DFT results

1. post-reaction complex of the ligand exchange ReCl5 + SiH2Cl2 → ReHCl4 + SiHCl3 in the gas phase, triplet: ωB97X-D3(BJ) length of the Re–Cl bond that is cleaved in the reaction 2.72 Å, Re-Cl MBO (bond broken on reaction) 0.33, length of the Si–H bond that is cleaved in the reaction 3.72 Å, Si-H MBO (bond broken on reaction) 0.00, Re–H distance (bond formed in the reaction) 1.63 Å, bond order (Mayer) of the Re–H bond formed on going from reactants to products 0.92